## Sc2InAlN4 in P2/m
DFT (r2SCAN) results
electron effective mass: 0.53 m0

## Zr₃SSe₅ in P3m1
rVV10 results
remark: without LO-TO splitting
top zone-centre optical mode: 296 cm-1

## Ga₂AlN₃ in I-4m2, external pressure of 5 GPa
DFT (r2SCAN) results
lowest ω_opt(Γ) (< 0 if imaginary): 187.5 cm-1
lattice thermal conductivity at 300 K, averaged over x, y and z: 143.2 W/m·K
κL perpendicular to c at 300 K: 162.8 W/m·K
average κL at 300 K (isotopically pure): 159.5 W/m·K

## ilmenite-type zinc metagermanate in R-3, (0001) in-plane biaxial strain of +2.4%, no out-of-plane cell relaxation
rigid-ion Morse (force field) results
energy difference ΔE with respect to the unstrained lattice: 17.70 meV/atom
average of the two in-plane principal stresses (tension taken as positive): 11.48 GPa